Computed values

Task: estimate the r²SCAN result for Sr2PdPt2 [Immm].
Answer: dimensionless electron–phonon coupling (EPC) strength λ 0.33, percentage of the electron-phonon coupling constant λ from the three lowest branches 34 %, critical temperature for superconductivity 0.00 K, anisotropic superconducting transition temperature 0.10 K, electronic heat capacity coefficient renormalised by electron-phonon coupling 6.3 mJ/(K² mol of formula units) and spin-summed density of states at the Fermi energy 0.41 per eV per atom